Within PBEsol, ScAgSe2(001) (P212121, No. 19) (film thickness 13.1 Å) is found to have a surface energy γ of 0.46 J/m^2.

Within r²SCAN+SOC, the (001) surface of La2Au4Ag3 (Fmmm) (21.7 Å film) (remark: doubtful: it includes the strain energy of another functional's geometry) is found to have a surface energy γ of 0.88 J/m^2.

Within vdW-DF-cx, the (101) surface of Co2Cu5 (I4/mmm) (10.0 Å film) (remark: doubtful: it includes the strain energy of another functional's geometry) is found to have a surface energy γ of 2.63 J/m^2.

BaCoTe2O8(100) (C2/m, No. 12) (film thickness 4.2 Å) was studied in PET-OMat-S (machine-learned potential), where its surface energy γ equals 0.69 J/m^2.

B3N2P(100) (I-4m2, No. 119) (film thickness 6.9 Å) was studied in PBEsol+D3(BJ) (remark: doubtful: it includes the strain energy of another functional's geometry), where its surface energy γ equals 1.91 J/m^2.

Within r2SCAN, ScPtGe(001) (Pnma, No. 62) (film thickness 7.4 Å) is found to have a surface energy γ of 1.73 J/m^2.

The (100) surface of ScCoFeGe2 (I-4m2) (3.9 Å film) was studied in PBEsol, where its surface energy γ equals 1.71 J/m^2.

BaIr2As2(100) (I4/mmm, No. 139) (film thickness 4.0 Å) was studied in LDA (remark: doubtful: it includes the strain energy of another functional's geometry), where its surface energy γ equals 1.12 J/m^2.

Within r2SCAN, CsNa2Bi(10-11) (P-3m1, No. 164) (film thickness 8.9 Å) is found to have a surface energy γ of 0.29 J/m^2.

CaMg5Ag2(100) (Immm, No. 71) (film thickness 5.4 Å) was studied in AM05 (remark: doubtful: it includes the strain energy of another functional's geometry), where its surface energy γ equals 0.90 J/m^2.

Hf2VC3(001) (I4/mmm, No. 139) (film thickness 13.3 Å) was studied in r2SCAN, where its surface energy γ equals 1.63 J/m^2.

Within PBEsol, Sc4Rh2AuCu(10-10) (R-3m, No. 166) (film thickness 5.3 Å) is found to have a surface energy γ of 1.59 J/m^2.

Within MACE-MPA-0 (machine-learned potential), the (11-20) surface of Y4SnC2Bi (P-6m2) (9.0 Å film) is found to have a surface energy γ of 1.00 J/m^2.

Within PET-MAD-S 1.6 (machine-learned potential), TiNb2Mo3(110) (Amm2, No. 38) (film thickness 7.8 Å) is found to have a surface energy γ of 2.86 J/m^2.

The (100) surface of CaAuZn3 (I4mm) (8.1 Å film) was studied in HSE06 (remark: doubtful: it includes the strain energy of another functional's geometry), where its surface energy γ equals 0.85 J/m^2.

Within HSEsol+SOC, the (110) surface of Nb5In (P4/mmm) (4.8 Å film) (remark: doubtful: it includes the strain energy of another functional's geometry) is found to have a surface energy γ of 2.20 J/m^2.